Calculated properties

Compound & Symmetry & System & Method & Remark & Isotropic ¹⁷O hyperfine coupling a [MHz] & Axial ¹⁷O hyperfine coupling b (A∥ = a + 2b) [MHz] & Quadrupole coupling eQVzz/h of ¹⁷O [MHz] & Net spin on the atom (in its Voronoi cell) [electrons] \\
\hline
quartz (SiO2) & P3_221 & point defect Sn(Si), charge -1, spin 1/2, about C1 symmetry, nucleus: O with 1 Si at 1.58 Å and 1 Sn at 1.98 Å, 1.98 Å from the atom with the most spin & PBEsol on HSE06 geometries & a lower, rearranged state exists & -49.3 & -6.57 & -4.47 & 0.045 \\
monoclinic HfO2 & - & point defect Mn(Hf), charge -2, spin 5/2, about C1 symmetry, nucleus: O with 2 Hf at 1.96 to 2.05 Å and 1 Mn at 2.09 Å, 2.09 Å from the atom with the most spin & DD-PBE0 on HSE06 geometries & - & -8.04 & -1.26 & 0.41 & 0.054 \\